Computed values

Compound & Symmetry & Case & Functional & Remark & Result \\
\hline
Al3Sc & Pm-3m & S trapped at a vacancy of Al, S next to 8 Al and 4 Sc, including the vacancy's formation, S taken from H2S with release of H2, removed Al referred to the pure element & PBEsol on rescaled r2SCAN geometries & not checked against measurements & heat of solution without zero-point correction 0.66 eV; E$_{sol}$ incl. r2SCAN ZPE 0.56 eV \\
the gas-phase ligand exchange WF6 + Al(CH3)3 → W(CH3)F5 + Al(CH3)2F & - & - & ωB97M-V//ωB97X-D3(BJ) & not checked against measurements & ΔH$_{rxn}$ at 298 K -29.6 kJ/mol; ΔG of reaction at 100 °C and 1 bar -42.1 kJ/mol; ΔG of reaction at 200 °C and 1 bar -45.4 kJ/mol; ΔG of reaction at 300 °C and 1 bar -48.6 kJ/mol; ΔG of reaction at 400 °C and 1 bar -51.9 kJ/mol \\
loss of one H atom from adsorbed CH$_3$CHOH to the Rh(111) surface, leaving CH$_3$CHO* and H* & - & - & rev-vdW-DF2 & not checked against measurements & ΔE$_r$ (each adsorbed species calculated separately) -0.27 eV \\
amorphous hydrogenated silicon carbide (a-SiC:H) containing 42 at.% hydrogen (Si$_{40}$C$_{44}$H$_{60}$ model) & - & one HF molecule & r2SCAN+rVV10 & not checked against measurements; the glass is a bond-switching model & solution energy at the most stable site (relative to the free gas, negative if bound, median of 5 cells) -0.45 eV; ZPE-corrected solution energy at the most stable site (relative to the free gas, negative if bound, median of 5 cells) -0.40 eV \\